- NbB3 [C2/c]: r2SCAN meta-GGA reflectance (450 nm) 48 %, reflectance (550 nm) 55 %, reflectance (633 nm) 57 %, reflectance (650 nm) 57 %
- Ba3MnSn2O9 [P-3m1]: HSE06 hybrid DFT computed least direct gap 2.37 eV, computed band gap with spin-orbit coupling 2.13 eV
- TlBaTeBr [R-3m]: r2SCAN+rVV10 shifted to the HSE06 gap refractive index at long wavelengths 2.43, electronic permittivity 5.89, refractive index at 589 nm 2.71, birefringence at long wavelengths 0.044, birefringence at 589 nm 0.024, onset of direct absorption at 1 per μm 2.46 eV
- MnFeSn4 [I422]: r2SCAN meta-GGA elastic constant (C11) 147 GPa, elastic constant (C12) 19.3 GPa, elastic constant (C13) 32.7 GPa, elastic constant (C33) 146 GPa, elastic constant (C44) 40.8 GPa, elastic constant (C66) 60.2 GPa
- PuCdSb2 [P4/nmm]: r2SCAN+rVV10 net moment 0.00 μB/atom
- YAlO3 [Imma]: r2SCAN meta-GGA bulk over shear modulus 1.94, longitudinal sound speed 8.06 km/s, transverse sound speed 4.46 km/s, mean sound speed 4.97 km/s, Debye temperature 684 K, minimum lattice thermal conductivity 2.0 W/(m K); vs measured: YAlO3 (perovskite structure, Pnma): longitudinal speed of sound = 8.12 km/s (polycrystal), transverse speed of sound = 4.57 km/s (polycrystal)
- Ca3Au9In2 [Immm]: r2SCAN meta-GGA mean interband ε2 from 800 to 2500 nm 48
- Zr5Te [C2/m]: r2SCAN meta-GGA states at the Fermi level 0.93 per eV per atom
- LiMnPaSe4 [Imma]: r2SCAN+rVV10 net moment 0.00 μB/atom
- Cs3Ca2Br4Cl3 [Immm]: HSE06 hybrid DFT computed band gap 5.97 eV
- Ba2AgGe2Si [Fmmm]: r2SCAN meta-GGA electrons per atom (filled shells, Ba 5p) 6.0, band centre from the Fermi level (filled shells, Ba 5p) -13.88 eV, electrons per atom (filled shells, Ag 4d) 9.8, band centre from the Fermi level (filled shells, Ag 4d) -5.35 eV, electrons per atom (filled shells, Ge 4s) 1.5, band centre from the Fermi level (filled shells, Ge 4s) -8.64 eV
- K4GeSiSe6 [P1]: r2SCAN+rVV10 shifted to the HSE06 gap refractive index at long wavelengths 2.09, electronic permittivity 4.35, refractive index at 589 nm 2.19, birefringence at long wavelengths 0.116, birefringence at 589 nm 0.133, Abbe number 13